First-principles data

(10-10) Mg15Si surface (space group P-6m2, hexagonal), top layer 4 Mg, then 4 Mg and 4 Mg and, on the other side, top layer Mg3Si, then 4 Mg by DFT-r2SCAN -> surface energy averaged over both terminations 0.67 J/m2, mean direction-averaged surface stress (tensile positive) 0.8 N/m
Ba3ZnRu2O9 (space group P63/mmc), (10-10) surface, ending in half a plane of Ba2Zn2 over O, from the bulk band edges by DFT-r2SCAN -> ionization potential 4.24 eV
Ba3ZrSn2O9 (space group P-3m1), (10-10) surface, ending in half a plane of O over BaSnO, 2 O and BaZrO by DFT-r2SCAN -> outward relaxation of surface O atoms relative to the slab center 0.44 angstrom
4H-carborundum (space group P6_3mc, hexagonal), beryllium replacing silicon neighboring sulfur replacing carbon by DFT-r2SCAN -> association energy for Be_Si¹⁻ + S_C²⁺ ⇌ (Be_Si–S_C)¹⁺ (energy released on pairing) 2.24 eV, association energy for Be_Si²⁻ + S_C²⁺ ⇌ (Be_Si–S_C)⁰ (energy released on pairing) 3.23 eV
delafossite AgScO2 (space group R-3m, rhombohedral), silver interstitial by r²SCAN with HSE06 band edges -> trap level Et − Ev (1+/0) 2.68 eV, donor ionization energy (1+/0) 0.83 eV, acceptor ionization energy (0/1-) 2.96 eV, trap depth Ec − Et (0/1-) 0.55 eV
(110) Mn23C6 surface (space group Fm-3m, cubic), top layer 5 Mn, then 2 C by DFT-r2SCAN -> work function 3.71 eV
HfO2 (space group Pca21), Ti on Hf's site next to a vacancy of O by PBE0 -> trap level Et − Ev (2+/1+) 3.77 eV, trap level Et − Ev (1+/1-) 4.60 eV, trap level Et − Ev (1-/2-) 5.56 eV, trap level Et − Ev (2-/4-) 6.00 eV
hexagonal boron nitride, diffusion of interstitial hydrogen, singly positive by CCSD(T) embedded in RPA+ (remark: this method missed its lab check) -> E_mig (within the (0 0 1) plane) 0.85 eV
(0001) BaNb10SiO19 surface (space group P6_3, hexagonal), top layer a half layer of Ba, then 3 O, from the bulk band edges by DFT-HSE06 -> ionization potential 5.05 eV
(110) Rb3TiF7 surface (space group P4/mbm, tetragonal), top layer a half layer of Rb2F2, then Rb, from the bulk band edges by DFT-HSE06 -> electron affinity (EA) 1.89 eV
copper silver sulfide (space group Pnma, orthorhombic), cobalt replacing copper by r²SCAN with HSE06 band edges -> zero-phonon line energy E_ZPL for capture of an electron by the defect with charge +1 0.82 eV, relaxation energy for electron capture in charge state +1 0.23 eV, ⟨ħω⟩ (e⁻ capture, initial q = +1) 10 meV, lower bound on the Huang–Rhys factor S for electron capture in charge state +1 23.7, classical electron capture barrier ΔEb (initial charge +1) 0.37 eV, emission peak energy for radiative electron capture in charge state +1 0.58 eV
α-aluminum(III) oxide (space group R-3c, rhombohedral), carbon replacing aluminum neighboring an aluminum monovacancy by DFT-HSE06 (remark: C_Al–v_Al(-3) may not be converged; C_Al–v_Al(-4) may not be converged) -> trap level Et − Ev (3-/4-) 6.53 eV, trap depth Ec − Et (3-/4-) 1.58 eV